PET-OMAD-S (machine-learned potential) run on Ir8Li3HgGe4 (I4/mmm) (remark: without LO-TO splitting) finished: highest zone-center phonon frequency = 456 cm-1
MACE-MPA-0 (machine-learned potential) run on Ni7Cu2 (P-62m) (remark: without LO-TO splitting) finished: highest zone-center phonon frequency = 276 cm-1